DFT results

The (0001) surface of Zn18NiW17N36 (space group P3m1) (no spin) was studied in r²SCAN (remark: may be polar), where its surface energy per unit area equals 1.6 J/m2. Within the study of a defect (r2SCAN+rVV10, against HSE06's band edges), H in an interstitial position (H$_{i}$) in Pt$_3$Zr$_3$Sb$_4$ (space group I$\bar{4}$3d) is found to have a ΔH$_f$ of the defect at E$_F$ = E$_{VBM}$ + E$_g$/2 in its most favorable growth limit of 1.45 eV. A dilute solid solution of ytterbium in Nb$_8$Ta (space group I4/mmm) was studied in r²SCAN, where its ΔH$_{sol}$(Yb) equals 1.76 eV, its solution energy of Yb at the solubility limit equals 1.76 eV and its lattice volume change per dissolved ytterbium atom equals 6.8 Å3. Within r²SCAN, a (20$\bar{1}$)-oriented monoclinic niobium(IV) telluride surface (space group C2/m) is found to have a surface energy per unit area of 0.1 J/m2. Zn$_7$MgO$_8$ (space group P3m1) was studied in r²SCAN, where its interband spacing to the next-higher band at the electron band edge equals 4.55 eV, its minimum VB1–VB2 splitting over states near the VBM equals 0.00 eV, its effective hole mass m$_h$* along the direction of smallest mass equals 1.76 m_0, its maximum eigenvalue of the hole effective-mass tensor equals 3.07 m_0, its depth of the highest opposite-spin valence state below the valence band maximum equals 0.00 eV and its energy separation to the next band at the valence band maximum equals 0.00 eV. Li incorporated on the Zn sublattice (LiZn) in GaZnAsS (space group R3m) was studied in a hydrogen-like model (on r2SCAN's band mass) (remark: a hydrogen-like estimate), where its deepest defect level measured from the nearest band edge equals 0.04 eV and its defect acceptor level above the valence band edge equals 0.04 eV. ZnCd$_2$Te$_3$ (space group Cc) was studied in HSE, where its calculated minimum direct band gap equals 1.66 eV, its theoretical density equals 5.63 g/cm3 and its E$_{compound}$ − E$_{competing}$ phases equals 6 meV atom⁻¹. Within r²SCAN, trizinc diborate (space group P$\bar{1}$) is found to have a compression modulus of 84 GPa.